DFT results

[Boltzmann equation in r²SCAN] Sr3Rh(CN)3 (P63/m): off-diagonal share of κ_lat at room temperature with the r2SCAN meta-GGA = 14.07 %, lattice thermal conductivity anisotropy ratio κ_max/κ_min at room temperature (BTE, r2SCAN) = 1.76, smallest principal value of the lattice thermal conductivity tensor at room temperature from the Boltzmann transport equation with r²SCAN = 1.41 W/m-K, average frequency-normalised phonon broadening at room temperature at the r2SCAN level = 4.8 %, isotropic average of the lattice thermal conductivity tensor at room temperature (Boltzmann transport, r2SCAN meta-GGA) = 1.77 W/m-K